{"formula": "RuCu2Al", "sg": "F-43m, #216", "case": "keeping the NiCu2Al lattice", "xc": "DFT (r2SCAN)", "remark": "doubtful", "density of states N(E) averaged over approximately EF ± 0.2 eV [states/eV per atom]": 0.304}
{"formula": "Ag", "sg": "Im-3m, #229", "xc": "SCC-DFTB (tight binding)", "density of states N(E) averaged over approximately EF ± 0.2 eV [states/eV per atom]": 0.349, "average vF [10⁵ m/s]": 11.52, "E − E_fcc [meV per atom]": 9.73}
{"formula": "Zr2Ni", "sg": "I4/mcm, #140", "xc": "DFT-PBEsol", "density of states N(E) averaged over approximately EF ± 0.2 eV [states/eV per atom]": 1.028, "ħω_p (directional average) [eV]": 3.450, "ab-plane unscreened plasma frequency [eV]": 3.554, "free-carrier plasma energy in the c direction [eV]": 3.232, "bulk resistivity × MFP, directional mean [10⁻¹⁶ Ω m²]": 11.71, "in-plane ρ0 × λ (⊥ c) [10⁻¹⁶ Ω m²]": 11.29}
{"formula": "AlCu", "sg": "R-3m, #166", "case": "keeping the PtCu lattice", "xc": "DFT (LDA)", "density of states N(E) averaged over approximately EF ± 0.2 eV [states/eV per atom]": 0.317, "average vF [10⁵ m/s]": 8.836, "ħω_p (directional average) [eV]": 7.914, "ab-plane unscreened plasma frequency [eV]": 8.194, "free-carrier plasma energy in the c direction [eV]": 7.324, "bulk resistivity × MFP, directional mean [10⁻¹⁶ Ω m²]": 8.119}
{"formula": "nickeline (NiAs)", "xc": "DFT-PBEsol", "density of states N(E) averaged over approximately EF ± 0.2 eV [states/eV per atom]": 0.567, "ħω_p (directional average) [eV]": 6.496, "ab-plane unscreened plasma frequency [eV]": 6.446, "free-carrier plasma energy in the c direction [eV]": 6.595, "bulk resistivity × MFP, directional mean [10⁻¹⁶ Ω m²]": 8.163, "in-plane ρ0 × λ (⊥ c) [10⁻¹⁶ Ω m²]": 8.408}
{"formula": "CaCu5-type LaCu5", "sg": "P6/mmm, #191", "xc": "DFT (r2SCAN)", "density of states N(E) averaged over approximately EF ± 0.2 eV [states/eV per atom]": 0.643}
{"formula": "Ti", "sg": "P6/mmm", "xc": "DFT-PBE", "density of states N(E) averaged over approximately EF ± 0.2 eV [states/eV per atom]": 0.970, "average vF [10⁵ m/s]": 2.150}
{"formula": "TaN", "sg": "P6_3/mmc, #194", "xc": "DFT (r2SCAN)", "density of states N(E) averaged over approximately EF ± 0.2 eV [states/eV per atom]": 0.143}
{"formula": "rock-salt ScS", "sg": "Fm-3m", "xc": "DFT-PBEsol", "density of states N(E) averaged over approximately EF ± 0.2 eV [states/eV per atom]": 0.504, "average vF [10⁵ m/s]": 7.555, "ħω_p (directional average) [eV]": 6.786, "bulk resistivity × MFP, directional mean [10⁻¹⁶ Ω m²]": 8.521}
{"formula": "NbW2", "sg": "P-3m1, #164", "xc": "DFT-PBEsol", "density of states N(E) averaged over approximately EF ± 0.2 eV [states/eV per atom]": 0.442, "average vF [10⁵ m/s]": 8.033, "ħω_p (directional average) [eV]": 7.768, "ab-plane unscreened plasma frequency [eV]": 7.801, "free-carrier plasma energy in the c direction [eV]": 7.701, "bulk resistivity × MFP, directional mean [10⁻¹⁶ Ω m²]": 7.904}
{"formula": "LaPt2B2C", "sg": "I4/mmm", "xc": "TPSS", "density of states N(E) averaged over approximately EF ± 0.2 eV [states/eV per atom]": 0.358}
{"formula": "SrCdSi", "sg": "P-6m2, #187", "xc": "DFT-PBE", "density of states N(E) averaged over approximately EF ± 0.2 eV [states/eV per atom]": 0.415, "average vF [10⁵ m/s]": 4.270, "ħω_p (directional average) [eV]": 2.833, "ab-plane unscreened plasma frequency [eV]": 3.052, "free-carrier plasma energy in the c direction [eV]": 2.333, "bulk resistivity × MFP, directional mean [10⁻¹⁶ Ω m²]": 29.77}
{"formula": "MoP2", "sg": "P6/mmm, #191", "xc": "DFT (r2SCAN)", "density of states N(E) averaged over approximately EF ± 0.2 eV [states/eV per atom]": 0.553, "average vF [10⁵ m/s]": 5.945}
{"formula": "SnSi3", "sg": "R3m", "case": "on the lattice of GeSi3", "xc": "SCAN", "density of states N(E) averaged over approximately EF ± 0.2 eV [states/eV per atom]": 0.037}
{"formula": "NbGa2", "sg": "P6/mmm, #191", "xc": "DFT-PBE", "density of states N(E) averaged over approximately EF ± 0.2 eV [states/eV per atom]": 0.544, "average vF [10⁵ m/s]": 4.359}
{"formula": "TiIrAl", "sg": "I4mm, #107", "xc": "DFT-PBE", "density of states N(E) averaged over approximately EF ± 0.2 eV [states/eV per atom]": 0.879, "average vF [10⁵ m/s]": 2.313}